DFT results

formula	symmetry	system	functional	result
VRuNiGa	#119	-	r²SCAN	lattice parameter a 3.832 Å; c-axis lattice parameter 6.901 Å; theoretical density 9.191 g/cc; average distance from each atom to its closest neighbor 2.578 Å; min. internuclear distance 2.578 Å
MgCd5ZnTe7	#160	Cl on the Te site (site 5 of 7), 1 out of 21	r²SCAN	lattice parameter a 4.581 Å; c-axis lattice parameter 78.65 Å; average distance from the impurity site to the 4 nearest atoms 2.812 Å; change in cell volume per atom -0.121 %
ScZrIrAg	F-43m	-	r²SCAN	lattice parameter a 6.657 Å; theoretical density 9.824 g/cc; average distance from each atom to its closest neighbor 2.882 Å; min. internuclear distance 2.882 Å
6H-BaFeO3	P63/mmc	Ca substituting for Ba (site 2 of 2), 1 in 6	r²SCAN	lattice parameter a 5.587 Å; c-axis lattice parameter 13.61 Å; average distance from the impurity site to the 12 nearest atoms 2.790 Å; change in cell volume per atom -1.728 %
Al2Se5	C2/m	-	HSE06+D3	lattice parameter a 13.10 Å; b-axis length 3.756 Å; c-axis lattice parameter 9.173 Å; theoretical density 4.149 g/cc; average distance from each atom to its closest neighbor 2.404 Å; conventional-cell β 127.2 °
Mg5Zn2In	#69	-	r²SCAN	lattice parameter a 10.08 Å; b-axis length 10.08 Å; c-axis lattice parameter 13.04 Å
Heusler Co2FeSi	-	Sn on the Fe site, 25% Sn-doped	GGA-PBEsol	lattice parameter a 5.639 Å; average distance from the impurity site to the 8 nearest atoms 2.518 Å; change in cell volume per atom 4.878 %
Nb5GaSb2	C2/c	Zn substituting for Ga, 1 in 4	GGA-PBEsol	lattice parameter a 11.71 Å; b-axis length 10.50 Å; c-axis lattice parameter 5.171 Å; average distance from the impurity site to the 10 nearest atoms 2.721 Å; change in cell volume per atom -0.123 %